Calculated properties

1. CrZnBi2O6 [Cm]: r²SCAN+SOC Cr orbital magnetic moment (spin quantization axis along b) -0.007 Bohr magnetons, local orbital moment on Cr with [0.66 0 1] as the spin quantisation axis -0.040 Bohr magnetons
2. FeRhPt2 [I4/mmm]: r²SCAN+SOC μ_orb of Fe (spins ∥ c) 0.066 Bohr magnetons, μ_orb of Rh (spins ∥ c) 0.071 Bohr magnetons, μ_orb of Pt (spins ∥ c) 0.078 Bohr magnetons, orbital moment of Fe for a-axis magnetisation 0.088 Bohr magnetons, orbital moment of Rh for a-axis magnetisation 0.039 Bohr magnetons, orbital moment of Pt for a-axis magnetisation 0.092 Bohr magnetons
3. CuNiFe2N [P4/mmm]: r²SCAN+SOC μ_orb of Fe (spins ∥ c) 0.057 Bohr magnetons, μ_orb of Fe (spins ∥ [110]) 0.046 Bohr magnetons
4. K2EuBe2F8 [R-3m]: r²SCAN+SOC μ_orb of Eu (spins ∥ c) 0.008 Bohr magnetons, orbital moment of Eu for a-axis magnetisation 0.008 Bohr magnetons
5. Al3Fe2Ba [Cmcm]: r²SCAN+SOC orbital moment of Fe for a-axis magnetisation 0.060 Bohr magnetons, Fe orbital magnetic moment (spin quantization axis along b) 0.064 Bohr magnetons
6. Fe2Ni5Al [I4/mmm]: r²SCAN+SOC μ_orb of Fe (spins ∥ c) 0.052 Bohr magnetons, orbital moment of Fe for a-axis magnetisation 0.047 Bohr magnetons
7. Sr6BiFeB6O18 [R-3]: r²SCAN+SOC μ_orb of Fe (spins ∥ c) 0.015 Bohr magnetons, orbital moment of Fe for a-axis magnetisation 0.015 Bohr magnetons
8. PtPd2Fe3 [Cmmm]: r²SCAN+SOC μ_orb of Pd (spins ∥ c) 0.020 Bohr magnetons, μ_orb of Pt (spins ∥ c) 0.109 Bohr magnetons, Pd orbital magnetic moment (spin quantization axis along b) 0.029 Bohr magnetons, Pt orbital magnetic moment (spin quantization axis along b) 0.098 Bohr magnetons
9. Pt9Mn2Nb [P4/mmm]: r²SCAN+SOC μ_orb of Mn (spins ∥ c) 0.024 Bohr magnetons, orbital moment of Mn for a-axis magnetisation 0.025 Bohr magnetons
10. VCaKBr6 [C2/c]: r²SCAN+SOC V orbital magnetic moment (spin quantization axis along b) -0.030 Bohr magnetons, local orbital moment on V with [−0.58 0 1] as the spin quantisation axis -0.032 Bohr magnetons
11. CaCrRuP2 [I-4m2]: r²SCAN+SOC μ_orb of Cr (spins ∥ c) 0.010 Bohr magnetons, μ_orb of Ru (spins ∥ c) 0.010 Bohr magnetons, orbital moment of Cr for a-axis magnetisation 0.008 Bohr magnetons
12. AlCr2 [I4/mmm]: r²SCAN+SOC μ_orb of Cr (spins ∥ c) -0.008 Bohr magnetons, orbital moment of Cr for a-axis magnetisation -0.006 Bohr magnetons
13. Pt3Fe [Cmmm]: r²SCAN+SOC μ_orb of Fe (spins ∥ c) 0.074 Bohr magnetons, Fe orbital magnetic moment (spin quantization axis along b) 0.068 Bohr magnetons
14. Ni6IrPt [P4/mmm]: r²SCAN+SOC μ_orb of Ir (spins ∥ c) 0.174 Bohr magnetons, orbital moment of Ir for a-axis magnetisation 0.170 Bohr magnetons, orbital moment of Pt for a-axis magnetisation 0.118 Bohr magnetons
15. Co2FeTi3 [P4/mmm]: r²SCAN+SOC μ_orb of Fe (spins ∥ c) 0.024 Bohr magnetons, orbital moment of Fe for a-axis magnetisation 0.024 Bohr magnetons
16. ZnCu6Mn [P-6m2]: r²SCAN+SOC μ_orb of Mn (spins ∥ c) 0.011 Bohr magnetons, orbital moment of Mn for a-axis magnetisation 0.011 Bohr magnetons